First-principles data

With optB88-vdW, we obtain for trigonal Mo2RhPt (P3m1) (remark: doubtful: it includes the strain energy of another functional's geometry) a formation energy of 0.02 eV per atom.

With PBE, we obtain for hexagonal Ta2WN3 (P-6) a formation energy of -0.75 eV per atom.

Calculations on InGa4Sb5 (R3m) with revTPSS (remark: doubtful: it includes the strain energy of another functional's geometry) yield a formation energy of -0.07 eV per atom.

Calculations on rhombohedral Cd2AsI (R3m) with PET-OMat-S (machine-learned potential) yield a formation energy of -0.31 eV per atom.

Calculations on LiMgF3 (Pm-3m) with PET-MAD-S 1.6 (machine-learned potential) yield a formation energy of -3.03 eV per atom.

Calculations on trigonal In5GaN6 (P3m1) with MACE-MPA-0+D3(BJ) (machine-learned potential) yield a formation energy of -0.11 eV per atom.

Calculations on monoclinic ZrVSi4 (P2) with MACE-MPA-0 (machine-learned potential) yield a formation energy of -0.43 eV per atom.

With r²SCAN+rVV10, we obtain for hexagonal TiReS4 (P-6m2) (remark: doubtful: it includes the strain energy of another functional's geometry) a formation energy of -0.92 eV per atom.

With SevenNet-0 (machine-learned potential), we obtain for tetragonal LuAgOS (I-4m2) a formation energy of -1.53 eV per atom.

Measurements on ZnGeAs2 (I-42d) find a formation enthalpy of -73.2 kJ/mol. Calculations on ZnGeAs2 (R3m) with PBEsol (remark: doubtful: it includes the strain energy of another functional's geometry) yield a formation energy of -0.05 eV per atom.

Calculations on tetragonal Mn3Fe3Ni4 (P4/mmm) with PET-OMat-S (machine-learned potential) yield a formation energy of -0.02 eV per atom.

Calculations on rhombohedral NiAl2B6 (R-3m) with MACE-MPA-0 (machine-learned potential) yield a formation energy of 0.03 eV per atom.

With r2SCAN, we obtain for YTiAl2O6 (I-42m) a formation energy of -3.26 eV per atom.

Calculations on trigonal Zr8Al4CN3 (P-3m1) with PET-OMat-S (machine-learned potential) yield a formation energy of -1.02 eV per atom.

With WC, we obtain for tetragonal NaScRu2O6 (I-42m) a formation energy of -1.74 eV per atom.

Calculations on rhombohedral NaCrSe2 (R-3m) with PBE yield a formation energy of -0.81 eV per atom.